Simulation summary

With harmonic transition-state theory on RPBE//rev-vdW-DF2, we obtain for the reaction Hf(MeCp)(NH)* → Hf(MeCp)* + NH* on Hf/N-terminated HfN(100) a log10 of the forward rate constant in s⁻¹ (200 °C) of -9.9, a log10 of the forward rate constant in s⁻¹ (300 °C) of -5.9, a log10 of the forward rate constant in s⁻¹ (400 °C) of -3.1 and a log10 of the backward rate constant in s⁻¹ (300 °C, per site at unit coverages) of 6.4. With ωB97M-V/SMD//B3LYP-D4, we obtain for the first transition state in the aqueous cleavage of the Zn-O bond of Zn(OH)(H2O)2-OZn(OH)(H2O)2 (a cluster model of an oxide of In, Ga, Zn or Sn, such as IGZO or ITO) by HF with H3O⁺ (3 further explicit waters, etchant at 1 mol/L, its parts already together, a path on which the metal first binds the new group; at this point: Zn-F forms) a Zn-O Wiberg bond order (bond to the leaving group) of 0.18. Calculations on the band of the in-plane vibration of H bonded to three Mo (mixed with the up-and-down vibration of H bonded to three Mo; 2 modes per cell) at the reacting site before the step Me* + H* → CH4 (earlier: CH4 dissociates at a bond to H) on bare Mo(110) (1.1 nm² cell) with rev-vdW-DF2 (remark: such values missed their lab check in r2SCAN+rVV10) yield a harmonic wavenumber (intensity-weighted mean) of 821 cm-1. Calculations on the reaction 1/2 W(s) + HI(g) → 1/2 WI2(s) + 1/2 H2(g) with r2SCAN+rVV10//rev-vdW-DF2 (remark: not checked against measurements) yield an electronic reaction energy of -0.69 eV, a reaction free energy with each gas at 1 bar (200 °C) of -0.21 eV, a reaction free energy with each gas at 1 bar (300 °C) of -0.12 eV and a reaction free energy with each gas at 1 bar (400 °C) of -0.03 eV. With PW6B95-D3(BJ)//ωB97X-D3(BJ), we obtain for the gas-phase silylation WOCl4 + Si2Cl6 → WO(SiCl3)Cl3 + SiCl4 (remark: not checked against measurements) a reaction enthalpy at 298 K of -20.4 kJ/mol. Calculations on a regular As-As bond with added H and F near the interface of Al2O3 on As-terminated In0.5Ga0.5As(001) (1.2 Å below the upper Al₂O₃/As-terminated In₀.₅Ga₀.₅As(001) interface (interface 1), in the In₀.₅Ga₀.₅As) with HISS (remark: one site in one model; includes a wider rearrangement of the stack; not checked against measurements) yield a passivation reaction energy (negative if exothermic) exchanging atoms with H2 molecules and F2 molecules (Fermi level at mid-gap of In0.5Ga0.5As) of -4.89 eV and a passivation reaction energy (negative if exothermic) from HF (Fermi level at mid-gap of In0.5Ga0.5As) of -1.85 eV. Calculations on the F(O)–Hᵢ center in ordered Hf₀.₅Zr₀.₅O₂ [Pc] (O site, 1 Hf + 2 Zr neighbours at a mean 2.11 Å, net moment 1 μB at charge -1 and 0 μB at charge -2) with HSE06 hybrid DFT (remark: one charge is never the lowest (negative U); one vibration describes it poorly; such values missed their lab check) yield a Huang Rhys factor (charge -1, from the geometry of charge -2) of 38, an effective phonon energy (charge -1, along the -1/-2 configuration coordinate) of 29 meV and an effective phonon energy (charge -2, along the -1/-2 configuration coordinate) of 28 meV. With DD-RSH-CAM, we obtain for Cu(La) in A-La₂O₃ (remark: this method missed its lab check on levels) an emission width at 300 K (hole capture at charge -2) of 0.75 eV. Calculations on the short-circuited Ru(0001)/Pca2_1-Hf₀.₅Zr₀.₅O₂(111)/Ru(0001) heterostructure (6 cation planes thick, ordered alloy, hcp Ru strained to fit the film, abrupt single-domain model, polarization counted from cubic fluorite, with Mo in place of the metal of the electrode's first plane at its top interface) with PBEsol on r2SCAN+rVV10 geometries (remark: not checked against measurements) yield a difference between the polarities in the two interfaces' mean electron barrier (polarized up minus down) of -0.07 eV and an energy difference between the polarities (polarized up minus down) of 0.07 J/m². With r2SCAN meta-GGA, we obtain for an In atom (bonded to 4 O; to 5 O without the defect; 3.27 Å from the defect) at an O vacancy holding two H (charge +2; as one H on metal and a hydroxyl; the missing O was bonded to 2 In and 1 Ga; nearest metals In at 2.0 Å, In at 2.1 Å, Ga at 2.8 Å, Ga at 3.0 Å and Ga at 3.4 Å) in a-InGaZnO (In:Ga:Zn = 3:2:1) (remark: not checked against measurements; a learned potential made the glass; without the cell's charged background, about 0.2 eV higher per unit of positive charge; with the core hole its sign may differ) an initial-state In 1s binding-energy shift (relative to its element's mean in the defect-free film) of 0.43 eV and an initial-state In 1s binding-energy shift (relative to the same atom without the defect) of 0.25 eV. Calculations on the band of the antisymmetric N-H stretch of hydrogen-bonded NH2 bonded to Si (mixed with the antisymmetric N-H stretch of weakly hydrogen-bonded NH2 bonded to Si; one mode per cell) at the reacting site after the step Ru(dmbd)(CO)3 → Ru(dmbd)(CO)2* + CO (dmbd = 2,3-dimethylbutadiene) on β-Si₃N₄(0001) functionalized with NH₂ at 6.0/nm² and NH at 6.0/nm² (1.5 nm² supercell) with DFT (PBEsol) (remark: not checked against measurements; the product may have lower forms) yield an infrared intensity (per cell, field normal to the surface) of 57 km/mol. Calculations on gaseous Bi(vinyl)2 (name: divinylbismuth) with binary-encounter-Bethe (BEB) theory on G0W0 levels//ωB97X-D3(BJ) (remark: not checked against measurements) yield a total electron-impact ionization cross section at 50 eV of 15.8 Å², a total electron-impact ionization cross section at 70 eV of 16.0 Å², a total electron-impact ionization cross section at 100 eV of 15.0 Å², a total electron-impact ionization cross section at 200 eV of 11.3 Å², a total electron-impact ionization cross section at 500 eV of 6.41 Å² and a total electron-impact ionization cross section at 1000 eV of 3.83 Å². With HISS, we obtain for S on O's site next to Sn on Si's site in alpha-quartz SiO2 [P3221] (net spin 1 μB at charge +1 and 0 μB at charge 0) (remark: such values missed their lab check) a vertical emission energy if radiative (electron capture at charge +1) of 5.70 eV, a vertical photoionization energy (electron release from charge 0) of 8.13 eV, a vertical emission energy if radiative (hole capture at charge 0) of 0.85 eV and a vertical photoionization energy (hole release from charge +1) of 3.27 eV. With ωB97M-V//ωB97X-D3(BJ), we obtain for the reactant complex of the gas-phase ligand exchange Cu(dmap)2 + Al(CH3)3 → Cu(dmap)(CH3) + Al(dmap)(CH3)2 (doublet; dmap: 1-dimethylamino-2-propoxide) (remark: not checked against measurements) an enthalpy at 298 K relative to the separated reactants of -152.3 kJ/mol. Calculations on Re(Be) in α-BeO with r2SCAN meta-GGA yield a Bader charge of the Re atom (defect charge -3) of -0.81 e, a Bader charge of the Re atom (defect charge -4) of -1.57 e and a Bader charge of the Re atom (defect charge -5) of -2.25 e. With ωB97X-D3(BJ), we obtain for gaseous LaCl3(py)⁺ (doublet, cation of: trichloro(pyridine)lanthanum) a shortest La-Cl distance (center to ligand) of 2.549 Å, a longest La-Cl distance (center to ligand) of 2.713 Å, a La-N distance of 2.533 Å, a smallest Cl-La-Cl angle of 58 degrees, a largest Cl-La-Cl angle of 127 degrees and a smallest Cl-La-N angle of 107 degrees.